| compound | case | theory | remark | result |
|---|---|---|---|---|
| polar orthorhombic (Pca21) Hf0.5Zr0.5O2 with Sr on 3.12% of the cation sites and compensating vacancies on 1.56% of the O sites | (001) film at +2% biaxial strain, one quasi-random Zr16Hf15SrO63 cell, single domain, axis 1 the long one and 3 along the polarization as counted from fluorite | r²SCAN | not checked against measurements | 33 component of the piezoelectric stress tensor e -2.11 C/m²; 31 component of the piezoelectric stress tensor e -3.52 C/m²; 32 component of the piezoelectric stress tensor e -2.22 C/m²; 15 component of the piezoelectric stress tensor e -0.69 C/m²; 24 component of the piezoelectric stress tensor e 0.34 C/m² |
| polar orthorhombic (Pca21) ZrO2 with Ce on 6.25% of the cation sites | (001) film at 0% biaxial strain, one quasi-random Zr30Ce2O64 cell, single domain, axis 1 the long one and 3 along the polarization as counted from fluorite | r²SCAN | not checked against measurements | 33 component of the piezoelectric stress tensor e -1.56 C/m²; 31 component of the piezoelectric stress tensor e -1.90 C/m²; 32 component of the piezoelectric stress tensor e -1.91 C/m²; 15 component of the piezoelectric stress tensor e -0.27 C/m²; 24 component of the piezoelectric stress tensor e 0.73 C/m² |
| polar orthorhombic Hf0.5Zr0.5O2 (space group 29) with a cation-site Ti fraction of 6.25% | (111) film, -3% biaxial strain, Hf15Zr15Ti2O64 SQS cell, single domain, axis 1 = long axis, axis 3 ∥ P (fluorite reference) | PBEsol | not checked against measurements | 33 component of the piezoelectric stress tensor e -2.23 C/m²; 31 component of the piezoelectric stress tensor e -1.24 C/m²; 32 component of the piezoelectric stress tensor e -1.97 C/m²; 15 component of the piezoelectric stress tensor e -0.19 C/m²; 24 component of the piezoelectric stress tensor e 0.88 C/m² |
| wurtzite AlN with 8.33% Be and 8.33% Sn on the cation sublattice | zero stress, one Al40Be4Sn4N48 special quasirandom structure (SQS), single-domain | r²SCAN | not checked against measurements | 33 component of the piezoelectric stress tensor e 1.54 C/m²; 31 component of the piezoelectric stress tensor e -0.57 C/m²; 15 component of the piezoelectric stress tensor e -0.29 C/m²; effective piezoelectric stress coefficient e31,f of a clamped film -1.03 C/m² |
| wurtzite GaN with 16.7% Be and 16.7% Zr on the cation sublattice | zero stress, one Ga32Be8Zr8N48 special quasirandom structure (SQS), single-domain | r²SCAN | not checked against measurements | 33 component of the piezoelectric stress tensor e 1.87 C/m²; 31 component of the piezoelectric stress tensor e -0.47 C/m²; 15 component of the piezoelectric stress tensor e -0.16 C/m²; effective piezoelectric stress coefficient e31,f of a clamped film -1.25 C/m² |
| wurtzite AlN containing 16.7 at.% lanthanum relative to total cations | single-domain (0001) epitaxial film, -2% biaxial strain, alloy modeled by one Al40La8N48 SQS | r²SCAN | not checked against measurements | 33 component of the piezoelectric stress tensor e 0.82 C/m²; 31 component of the piezoelectric stress tensor e -0.68 C/m²; 15 component of the piezoelectric stress tensor e -0.68 C/m²; effective piezoelectric stress coefficient e31,f of a clamped film -0.95 C/m² |
| polar orthorhombic (Pca21) HfO2 with N on 3.12% of the anion sites and compensating vacancies on 1.56% of the O sites | (001) film at +2% biaxial strain, Hf32O61N2 cell, single domain, axis 1 the long one and 3 along the polarization as counted from fluorite | PBEsol | not checked against measurements | 33 component of the piezoelectric stress tensor e -1.66 C/m²; 31 component of the piezoelectric stress tensor e -2.49 C/m²; 32 component of the piezoelectric stress tensor e -1.53 C/m²; 15 component of the piezoelectric stress tensor e -0.48 C/m²; 24 component of the piezoelectric stress tensor e 0.48 C/m² |
| gallium- and scandium-doped Pca2_1 ZrO2 with the two dopants on 6.25% and 6.25% of the cation sites respectively and 3.12% of the O sites vacant for charge compensation | mechanically free, single Zr28Ga2Sc2O62 SQS, monodomain, long axis as 1, polarization as 3, sign of P taken from the fluorite reference | r²SCAN | not checked against measurements; the polar phase is strongly distorted; functionals disagree widely | 33 component of the piezoelectric stress tensor e -0.97 C/m² |
| wurtzite AlN with 8.33% Li and 16.7% Ti on the cation sublattice | zero stress, one Al36Ti8Li4N48 special quasirandom structure (SQS), single-domain | LDA | not checked against measurements | 33 component of the piezoelectric stress tensor e 2.27 C/m²; 31 component of the piezoelectric stress tensor e -0.60 C/m²; 15 component of the piezoelectric stress tensor e -0.26 C/m²; effective piezoelectric stress coefficient e31,f of a clamped film -1.79 C/m² |
| polar orthorhombic (Pca21) HfO2 with Ca on 3.12% of the cation sites and compensating vacancies on 1.56% of the O sites | (111) film at +1% biaxial strain, one quasi-random Hf31CaO63 cell, single domain, axis 1 the long one and 3 along the polarization as counted from fluorite | PBEsol | not checked against measurements | 33 component of the piezoelectric stress tensor e -1.15 C/m²; 31 component of the piezoelectric stress tensor e -1.61 C/m²; 32 component of the piezoelectric stress tensor e -1.40 C/m²; 15 component of the piezoelectric stress tensor e -0.27 C/m²; 24 component of the piezoelectric stress tensor e 0.62 C/m² |
| wurtzite GaN with 4.17% Ca and 4.17% Hf on the cation sublattice | zero stress, one Ga44Ca2Hf2N48 special quasirandom structure (SQS), single-domain | r²SCAN | not checked against measurements | 33 component of the piezoelectric stress tensor e 0.93 C/m²; 31 component of the piezoelectric stress tensor e -0.43 C/m²; 15 component of the piezoelectric stress tensor e -0.28 C/m²; effective piezoelectric stress coefficient e31,f of a clamped film -0.71 C/m² |
| wurtzite AlN with Sc on 16.7% of the cation sites | (0001) film at +1% biaxial strain, one quasi-random Al40Sc8N48 cell, single domain | r²SCAN | not checked against measurements | 33 component of the piezoelectric stress tensor e 2.20 C/m²; 31 component of the piezoelectric stress tensor e -0.62 C/m²; 15 component of the piezoelectric stress tensor e -0.20 C/m²; effective piezoelectric stress coefficient e31,f of a clamped film -1.63 C/m² |
| wurtzite GaN with Zn on 8.33% of the cation sites and O on 8.33% of the anion sites | stress-free, one quasi-random Ga44Zn4N44O4 cell, single domain | r2SCAN+rVV10 | not checked against measurements | 33 component of the piezoelectric stress tensor e 0.82 C/m²; 31 component of the piezoelectric stress tensor e -0.44 C/m²; 15 component of the piezoelectric stress tensor e -0.32 C/m²; effective piezoelectric stress coefficient e31,f of a clamped film -0.66 C/m² |
| polar orthorhombic (Pca21) HfO2 with Y on 6.25% of the cation sites and compensating vacancies on 1.56% of the O sites | (111) film at 0% biaxial strain, one quasi-random Hf30Y2O63 cell, single domain, axis 1 the long one and 3 along the polarization as counted from fluorite | r2SCAN+rVV10 | not checked against measurements | 33 component of the piezoelectric stress tensor e -1.28 C/m²; 31 component of the piezoelectric stress tensor e -1.33 C/m²; 32 component of the piezoelectric stress tensor e -1.37 C/m²; 15 component of the piezoelectric stress tensor e -0.18 C/m²; 24 component of the piezoelectric stress tensor e 0.61 C/m² |
| layer-ordered wurtzite GaN with Sc on 16.7% of cation sites, all in every second (0001) cation layer | monodomain state, Ga40Sc8N48 cell at its equilibrium lattice parameters | r²SCAN | not checked against measurements | 33 component of the piezoelectric stress tensor e 1.01 C/m²; 31 component of the piezoelectric stress tensor e -0.42 C/m²; 15 component of the piezoelectric stress tensor e -0.28 C/m²; effective piezoelectric stress coefficient e31,f of a clamped film -0.76 C/m² |
| lanthanum-doped wurtzite ZnO (4.17% of the cation sites) with 2.08% compensating cation vacancies | zero stress, one Zn45La2O48 special quasirandom structure (SQS), single-domain | LDA | not checked against measurements | 33 component of the piezoelectric stress tensor e 1.48 C/m²; 31 component of the piezoelectric stress tensor e -0.50 C/m²; 15 component of the piezoelectric stress tensor e -0.41 C/m²; effective piezoelectric stress coefficient e31,f of a clamped film -1.24 C/m² |